Calculated properties

## Ge on (001)-oriented Si0.25Ge0.75 with Ga occupying Ge or Si lattice sites at the interface, 1.59×10¹⁴ cm⁻²
HSE06 hybrid DFT results
remark: the alloy is an ordered stand-in
segregation energy (from the interior of Si0.25Ge0.75): -0.10 eV
segregation energy (from the interior of Ge): 0.04 eV
partition energy (inside Ge less inside Si0.25Ge0.75): -0.14 eV

## P in place of Ge or Si at the interface of Ge on Si0.25Ge0.75(001), 1.59×10¹⁴ per cm²
HSE06 hybrid DFT results
remark: the alloy is an ordered stand-in
segregation energy (from the interior of Si0.25Ge0.75): -0.01 eV
segregation energy (from the interior of Ge): -0.08 eV
partition energy (inside Ge less inside Si0.25Ge0.75): 0.07 eV

## InAs/GaSb(001) heterostructure with an interfacial Ga atom replaced by Ge, 1.33×10¹⁴ cm⁻²
HSE06 hybrid DFT results
segregation energy (from the interior of GaSb): -0.02 eV

## Zr in place of Ni at the interface of NiSi(100) on Si(111), 1.3×10¹⁴ per cm²
r2SCAN meta-GGA results
remark: another sort of site lies lower; the contact is strongly strained; an idealized interface; this method failed its lab check
segregation energy (from the interior of NiSi): -1.24 eV

## substitutional Bi on the Ge or Si site at the SiO2/Si0.75Ge0.25(001) heterointerface, 1.66×10¹⁴ cm⁻²
HSE06 hybrid DFT results
remark: the reference site may not be converged; an idealized interface; this method failed its lab check
segregation energy (from the interior of Si0.75Ge0.25): -0.01 eV

## Sn in place of Ge at the interface of NiGe(010) on Ge(001), 0.78×10¹⁴ per cm²
r2SCAN meta-GGA results
remark: an idealized interface; this method failed its lab check
segregation energy (from the interior of Ge): -0.33 eV
segregation energy (from the interior of NiGe): -0.41 eV

## Al on the shared Ga/In sublattice at the interface of TiN(001) with In0.5Ga0.5As(001), 0.72×10¹⁴ cm⁻²
r2SCAN meta-GGA results
remark: an idealized interface; this method failed its lab check on Si and Ge
segregation energy (from the interior of In0.5Ga0.5As): -0.12 eV

## Si0.5Ge0.5/Si(001) heterojunction with Mg on an interfacial Ge or Si site, 0.84×10¹⁴ cm⁻²
r2SCAN meta-GGA results
remark: the alloy is an ordered stand-in
segregation energy (from the interior of Si): -0.50 eV
segregation energy (from the interior of Si0.5Ge0.5): 0.08 eV

## TiN(111)//GaN(10-10) interface, S on N site, 3.03×10¹⁴ cm⁻²
HSE06 hybrid DFT results
remark: the contact is strongly strained; the reference site may not be converged; a lone dopant may differ; an idealized interface; the same calculation in r2SCAN failed its lab check on Si and Ge
segregation energy (from the interior of GaN): -2.50 eV
segregation energy (from the interior of TiN): -1.75 eV
partition energy (inside TiN less inside GaN): -0.75 eV

## F as an interstitial at the interface of Si0.75Ge0.25 on Si(001), 1.69×10¹⁴ per cm²
r2SCAN meta-GGA results
remark: the alloy is an ordered stand-in
segregation energy (from the interior of Si): -0.04 eV
segregation energy (from the interior of Si0.75Ge0.25): 0.00 eV
partition energy (inside Si0.75Ge0.25 less inside Si): -0.04 eV

## substitutional Te on the As or P site at the In0.5Ga0.5P/GaAs(001) heterointerface, 1.56×10¹⁴ cm⁻²
r2SCAN meta-GGA results
segregation energy (from the interior of GaAs): -0.02 eV
segregation energy (from the interior of In0.5Ga0.5P): 0.01 eV
partition energy (inside In0.5Ga0.5P less inside GaAs): -0.03 eV

## abrupt SiO2/Si(001) interface containing interstitial potassium, 0.42×10¹⁴ cm⁻²
r2SCAN meta-GGA results
remark: an idealized interface; this method failed its lab check
segregation energy (from the interior of Si): -5.57 eV
potential step from the dopant (rise of SiO2's bands against Si's): -1.52 eV

## HfN(111)//GaN(0001) interface, C on N site, 2.85×10¹⁴ cm⁻²
HSE06 hybrid DFT results
remark: the reference site may not be converged; a lone dopant may differ; an idealized interface; the same calculation in r2SCAN failed its lab check on Si and Ge
segregation energy (from the interior of GaN): -2.28 eV
segregation energy (from the interior of HfN): 0.32 eV
partition energy (inside HfN less inside GaN): -2.60 eV

## Fe-for-Ga substitution at the Au/β-Ga2O3 interface, Au(001) on β-Ga2O3(100), 0.94×10¹⁴ cm⁻²
r2SCAN meta-GGA results
remark: an idealized interface; this method failed its lab check on Si and Ge
segregation energy (from the interior of β-Ga2O3): -0.27 eV
shift of the electron barrier (doped less clean): 0.18 eV

## chlorine in an interstitial site at the 4H-SiC(0001)/TiC(111) interface, 3.05×10¹⁴ cm⁻²
HSE06 hybrid DFT results
remark: a lone dopant may differ; an idealized interface; the same calculation in r2SCAN failed its lab check on Si and Ge
segregation energy (from the interior of 4H-SiC): -5.75 eV
segregation energy (from the interior of TiC): -0.83 eV
partition energy (inside TiC less inside 4H-SiC): -4.93 eV
shift of the electron barrier (doped less clean): -0.39 eV

## P in place of Si at the interface of SiO2 on Si(110), graded model, 1.59×10¹⁴ per cm²
HSE06 hybrid DFT results
remark: a nearly equal site gives another shift; an idealized interface; this method failed its lab check
segregation energy (from the interior of Si): 0.00 eV

## F interstitial at the Si(001)/SiO2 interface, dimer-containing model, 1.69×10¹⁴ cm⁻²
r2SCAN meta-GGA results
remark: a lone dopant may differ; an idealized interface; this method failed its lab check
segregation energy (from the interior of Si): -1.96 eV
potential step from the dopant (rise of SiO2's bands against Si's): -0.12 eV

## H_i at the NiSi2(111)/Si(111) interface, type A, 1.95×10¹⁴ cm⁻²
r2SCAN meta-GGA results
remark: another sort of site lies lower; an idealized interface; this method failed its lab check
segregation energy (from the interior of Si): -1.35 eV
segregation energy (from the interior of NiSi2): -1.45 eV
partition energy (inside NiSi2 less inside Si): 0.11 eV
shift of the electron barrier (doped less clean): -0.09 eV

## Sb substituting for Si at the C54-TiSi2(010)/Si(001) interface, 0.67×10¹⁴ cm⁻²
r2SCAN meta-GGA results
remark: the contact is strongly strained; the reference site may not be converged; an idealized interface; this method failed its lab check
segregation energy (from the interior of Si): -0.85 eV
segregation energy (from the interior of C54-TiSi2): -0.46 eV

## N substituting for Si at the sevenfold-coordinated CoSi2(001)/Si(001) interface, 1.69×10¹⁴ cm⁻²
r2SCAN meta-GGA results
remark: another sort of site lies lower; the contact is strongly strained; a lone dopant may differ; an idealized interface; this method failed its lab check
segregation energy (from the interior of Si): -0.66 eV
segregation energy (from the interior of CoSi2): -2.58 eV
partition energy (inside CoSi2 less inside Si): 1.92 eV

## Sc in place of Ti at the interface of Ti5Si3(10-11) on Si(001), 1.69×10¹⁴ per cm²
r2SCAN meta-GGA results
remark: the contact is strongly strained; an idealized interface; this method failed its lab check
segregation energy (from the interior of Ti5Si3): -0.74 eV

## O as an interstitial at the interface of TiN(111) on Si(111), 1.95×10¹⁴ per cm²
HSE06 hybrid DFT results
remark: another sort of site lies lower; the contact is strongly strained; a lone dopant may differ; an idealized interface; the same calculation in r2SCAN failed its lab check
segregation energy (from the interior of Si): -1.10 eV
segregation energy (from the interior of TiN): -6.74 eV
partition energy (inside TiN less inside Si): 5.64 eV

## Sb substituting for Si at the Al(001)/Si(001) interface, 1.69×10¹⁴ cm⁻²
r2SCAN meta-GGA results
remark: the contact is strongly strained; the reference site may not be converged; a lone dopant may differ; an idealized interface; this method failed its lab check
segregation energy (from the interior of Si): -1.27 eV

## antimony substituting for arsenic at the Pt(001)/GaAs(001) interface, 1.56×10¹⁴ cm⁻²
r2SCAN meta-GGA results
remark: an idealized interface; this method failed its lab check on Si and Ge
segregation energy (from the interior of GaAs): -0.33 eV
shift of the electron barrier (doped less clean): 0.05 eV

## B replacing Si at the interface between C49-TiSi2(021) and Si(110), 1.19×10¹⁴ cm⁻²
r2SCAN meta-GGA results
remark: the contact is strongly strained; the reference site may not be converged; an idealized interface; this method failed its lab check
segregation energy (from the interior of Si): -0.88 eV
segregation energy (from the interior of C49-TiSi2): -0.38 eV
partition energy (inside C49-TiSi2 less inside Si): -0.50 eV

## As in place of Ge or Si at the interface of CoSi2(001) on Si0.5Ge0.5(001), 1.62×10¹⁴ per cm²
r2SCAN meta-GGA results
remark: a nearly equal site gives another shift; the contact is strongly strained; an idealized interface; this method failed its lab check
segregation energy (from the interior of Si0.5Ge0.5): -0.73 eV
segregation energy (from the interior of CoSi2): -0.71 eV
partition energy (inside CoSi2 less inside Si0.5Ge0.5): -0.02 eV

## Sn in place of Ge or Si at the interface of CoSi2(001) on Si0.5Ge0.5(001), 1.62×10¹⁴ per cm²
HSE06 hybrid DFT results
remark: the contact is strongly strained; an idealized interface; the same calculation in r2SCAN failed its lab check
segregation energy (from the interior of Si0.5Ge0.5): -0.03 eV
segregation energy (from the interior of CoSi2): -0.87 eV
partition energy (inside CoSi2 less inside Si0.5Ge0.5): 0.83 eV

## (111)-oriented TiSi contact on (001)-oriented silicon, with nitrogen substituted for silicon at the interface, 1.12×10¹⁴ cm⁻²
r2SCAN meta-GGA results
remark: another sort of site lies lower; the reference site may not be converged; an idealized interface; this method failed its lab check
segregation energy (from the interior of Si): -2.32 eV
segregation energy (from the interior of TiSi): -1.42 eV
partition energy (inside TiSi less inside Si): -0.91 eV

## In0.25Ga0.75N/GaN(0001) heterostructure with an interfacial N atom replaced by Bi, 2.85×10¹⁴ cm⁻²
r2SCAN meta-GGA results
segregation energy (from the interior of GaN): -0.70 eV
segregation energy (from the interior of In0.25Ga0.75N): -0.09 eV
partition energy (inside In0.25Ga0.75N less inside GaN): -0.61 eV

## As-terminated ErAs(001)/GaAs(001) heterointerface with Ge substituted for Ga, 0.78×10¹⁴ cm⁻²
r2SCAN meta-GGA results
remark: the reference site may not be converged; an idealized interface; this method failed its lab check on Si and Ge
segregation energy (from the interior of GaAs): -0.73 eV

## ZrB2(0001)/GaN(0001) interface with Te substituted for N, 0.71×10¹⁴ cm⁻²
r2SCAN meta-GGA results
remark: the reference site may not be converged; an idealized interface; this method failed its lab check on Si and Ge
segregation energy (from the interior of GaN): -2.11 eV

## Be in place of Ga or In at the interface of In0.25Ga0.75As on GaAs(001), 1.56×10¹⁴ per cm²
r2SCAN meta-GGA results
segregation energy (from the interior of GaAs): -0.09 eV
segregation energy (from the interior of In0.25Ga0.75As): 0.00 eV
partition energy (inside In0.25Ga0.75As less inside GaAs): -0.09 eV